compound; space group; case; theory; remark; result
monoclinic hafnia; P2₁/c; Ba–C complex (Ba_Hf–C_O), charge +1, spin 1/2, on the O site with 3 Hf at a mean 2.08 Å, about C1 symmetry, nucleus: O with 4 Hf at 2.09 to 2.25 Å, 2.62 Å from the atom with the most spin; hybrid DFT (HSE06); this charge is never the stable one; "isotropic ¹⁷O hyperfine coupling a -12.5 MHz; axial ¹⁷O hyperfine coupling b (A∥ = a + 2b) -3.08 MHz; quadrupole coupling eQVzz/h of ¹⁷O -1.06 MHz; field-gradient asymmetry η 0.88; net spin on the atom (in its Voronoi cell) 0.022 electrons; net s spin on the atom (in its PAW sphere) 0.001 electrons"
monoclinic zirconium dioxide; -; Ir-for-Zr substitution (Ir_Zr), charge +3, spin 2, about C1 symmetry, nucleus: O with 1 Ir at 1.98 Å and 3 Zr at 2.21 to 2.46 Å, 1.98 Å from the atom with the most spin; DD-PBE0 on HSE06 geometries; -; "isotropic ¹⁷O hyperfine coupling a -3.36 MHz; axial ¹⁷O hyperfine coupling b (A∥ = a + 2b) -2.91 MHz; quadrupole coupling eQVzz/h of ¹⁷O -4.75 MHz; net spin on the atom (in its Voronoi cell) 0.140 electrons"
θ-aluminum oxide; C2/m; vacancy–H complex (Va_O–Hᵢ), charge 0, spin 1/2, on the O site with 3 Al at a mean 1.79 Å, about Cs symmetry, nucleus: O with 3 Al at 1.76 to 1.87 Å, 3.07 Å from the atom with the most spin; r²SCAN on HSE06 geometries; "this charge is never the stable one; in a test radical the isotropic part was over 25% off the all-electron value"; "isotropic ¹⁷O hyperfine coupling a -16.2 MHz; axial ¹⁷O hyperfine coupling b (A∥ = a + 2b) -2.54 MHz"
β-Ga2O3; C2/m; Al on Ga's site next to Fe on Ga's site, charge +1, spin 2, on the Ga site with 6 O at a mean 2.00 Å and the Ga site with 6 O at a mean 2.00 Å, about C1 symmetry, nucleus: O with 1 Fe at 1.86 Å and 2 Ga at 1.88 to 1.89 Å, 1.86 Å from the atom with the most spin; r²SCAN on HSE06 geometries; "the ground state is unsure; in a test radical the isotropic part was over 25% off the all-electron value"; "isotropic ¹⁷O hyperfine coupling a -7.67 MHz; axial ¹⁷O hyperfine coupling b (A∥ = a + 2b) -3.31 MHz"
ordered Hf₀.₅Zr₀.₅O₂; Pc; Al–W complex (Al_Zr–W_Hf), polar orthorhombic phase, Hf and Zr in alternate (001) planes, charge +2, spin 1/2, about C1 symmetry, nucleus: O with 1 Al at 1.93 Å, 1 Hf at 2.28 Å and 1 Zr at 2.53 Å, with the most spin; r²SCAN on HSE06 geometries; in a test radical the isotropic part was over 25% off the all-electron value; "isotropic ¹⁷O hyperfine coupling a -89.7 MHz; axial ¹⁷O hyperfine coupling b (A∥ = a + 2b) -108 MHz"